Calculated properties

formula & symmetry & system & method & result \\
\hline
Al$_2$As$_4$Ga$_3$InP$_2$ & #1 & +2% axial strain in the [100] direction & PBEsol & distance from arsenic to the furthest atom in its first coordination sphere 2.610 angstrom; mean transverse strain ε$_{trans}$ -0.486 % \\
Nb6AsP5 & Cm & +2% uniaxial strain along [001] & PBE & distance from arsenic to the furthest atom in its first coordination sphere 2.625 angstrom; mean transverse strain ε$_{trans}$ -0.657 % \\
Ga7AlP3As5 & Cm & -3% uniaxial strain along [001] & PBE & distance from arsenic to the furthest atom in its first coordination sphere 2.486 angstrom; mean transverse strain ε$_{trans}$ 0.693 % \\
AsFPSb$_2$ & #12 & biaxially strained by -2% in the (001) plane & PBE+D3(BJ) & distance from arsenic to the furthest atom in its first coordination sphere 2.704 angstrom; (001) out-of-plane strain 1.594 % \\